## BaIn2O4 [P21/m], interstitial O
r2SCAN with HSE06 band edges results
ZPL for capture of a valence-band hole (initial charge state -1): 2.24 eV
Franck-Condon shift dFC for capture of a hole by a center of charge -1: 2.22 eV

## tetragonal CaNi₄Sn₂ [No. 140], dilute Sc solute
r2SCAN meta-GGA results
remark: it replaces Ca
enthalpy of dissolution per solute atom at saturation: 0.68 eV
volume difference relative to the pure host: -5.4 Å³ per solute atom